{"formula": "Au2Sb", "sg": "P63/mmc, no. 194", "case": "(11-20) facet, thickness t = 6.2 Å", "xc": "MS-PBEl", "D(E) averaged from about 0.2 eV below to about 0.2 eV above E_F [states/eV per atom]": 0.551}
{"formula": "ZnAgNiLa2", "sg": "P21/m, no. 11", "case": "(010) facet, thickness t = 6.7 Å", "xc": "PBEsol", "D(E) averaged from about 0.2 eV below to about 0.2 eV above E_F [states/eV per atom]": 0.897}
{"formula": "ZrIrPtZn", "sg": "I-4m2", "case": "(100) surface, 6.1 Å film", "xc": "r2SCAN", "D(E) averaged from about 0.2 eV below to about 0.2 eV above E_F [states/eV per atom]": 0.815}
{"formula": "MoW2Nb", "case": "(010) film, ≈9-Å-thick layer with the outermost Mo substituted by Ta, indices in the ordered crystal's lattice basis", "xc": "r2SCAN", "D(E) averaged from about 0.2 eV below to about 0.2 eV above E_F [states/eV per atom]": 0.635}